Computed values

With DFT (PBEsol), we obtain for Sr2BiSbO6 (R-3) (remark: doubtful: the cell and its end members may not have kept one structure) an alloy formation enthalpy from the R-3 parent compounds SrBiO3 and SrSbO3 of -121.2 meV/atom.